Calculated properties

* Ti(NH2)Cp2 adsorbed on N/Ti-terminated TiN(100): rev-vdW-DF2 length of the Ti–H bond in the adsorbed state 1.96 angstrom, length of the Ti–N bond in the adsorbed state 2.07 angstrom